Calculated properties

MoGa₄ [Im3̄m]; r2SCAN; density: 6.26 g/cm³; energy above competing phases: -41 meV/atom; cohesive energy: 3.57 eV/atom; states at Fermi level: 0.04 per eV per atom
Mn₃Fe₃Ga₂ [P4̄m2], double counting: fixed, bands: r2scan, kelvin: 600; r²SCAN+DMFT at 600 K with a fixed double counting, paramagnetic; paramagnet's gap by DMFT: 0.0 eV; paramagnet's largest lasting local moment along one axis by DMFT: 2.70 μB; largest instantaneous local moment along one axis by DMFT: 3.11 μB